When a (100) slab of CaScTaIr₂ [I4̄m2] (6.5 Å thick film) is calculated with HSE06, the average DOS within approximately ±0.2 eV of the Fermi level is 0.590 states/eV per atom.

We ran r2SCAN+rVV10 on Ta₇Mo [I4/mmm] and found that its average DOS within approximately ±0.2 eV of the Fermi level is 1.136 states/eV per atom.

When a slab cut parallel to the (101) plane of ZrTiAg (thickness t ≈ 10 Å) is calculated with HSE12, the average DOS within approximately ±0.2 eV of the Fermi level is 0.611 states/eV per atom.

We ran r2SCAN on a (112̄0) slab of Pt₂NiCu₅ [R3m] (6.6 Å thick film) and found that its average DOS within approximately ±0.2 eV of the Fermi level is 0.513 states/eV per atom and its maximum local spin moment is 1.156 μB.

When a (112̄0) slab of LaAuAs [P6₃/mmc] (4.4 Å thick film) is calculated with HSE06, the average DOS within approximately ±0.2 eV of the Fermi level is 0.413 states/eV per atom.

When Ti3NiS6 [R-3] is calculated with r2SCAN+rVV10, the average DOS within approximately ±0.2 eV of the Fermi level is 0.347 states/eV per atom.

When the (101) surface of V4FeGe3 [I4/mcm] (8.5 Å film) is calculated with r2SCAN+rVV10 (remark: doubtful), the average DOS within approximately ±0.2 eV of the Fermi level is 0.572 states/eV per atom, the spin polarization P close to the Fermi level is -4.96 % and the maximum local spin moment is 2.917 μB.

We ran mBEEF on the (11-20) surface of Nb3VGa2C2 [P3m1] (7.7 Å film) and found that its average DOS within approximately ±0.2 eV of the Fermi level is 0.664 states/eV per atom.

When the (101) surface of Ta4Mo [I4/mmm] (9.5 Å film) is calculated with r2SCAN+SOC, the average DOS within approximately ±0.2 eV of the Fermi level is 1.002 states/eV per atom.

When a (101̄0) slab of Sc₃Rh₄Cu [R3̄m] (5.1 Å thick film) is calculated with rev-vdW-DF2, the average DOS within approximately ±0.2 eV of the Fermi level is 0.502 states/eV per atom.

We ran LDA on the (11-20) surface of Y2Ni2Te [P-6m2] (8.0 Å film) and found that its average DOS within approximately ±0.2 eV of the Fermi level is 0.821 states/eV per atom.

We ran HSE06 on a (100) slab of Zr₂PtSi₂Ge [Pmn2₁] (8.1 Å thick film) and found that its average DOS within approximately ±0.2 eV of the Fermi level is 0.328 states/eV per atom.

We ran LDA on a freestanding sheet of GaSnTe [R3̄m] (1-layer) and found that its average DOS within approximately ±0.2 eV of the Fermi level is 0.132 states/eV per atom.

We ran N12-SX on a slab cut parallel to the (001) plane of SrMgZn (around 8 Å in thickness, indices relative to the ordered structure's axes) and found that its average DOS within approximately ±0.2 eV of the Fermi level is 0.618 states/eV per atom.

We ran PBEsol on a (001) slab of Pt₃Cu₄ [I4/mmm] (12.1 Å thick film) and found that its average DOS within approximately ±0.2 eV of the Fermi level is 0.673 states/eV per atom.

We ran PBEsol on a (112̄0) slab of kotulskite (PdTe) [P6₃/mmc] (8.3 Å thick film) and found that its average DOS within approximately ±0.2 eV of the Fermi level is 0.501 states/eV per atom.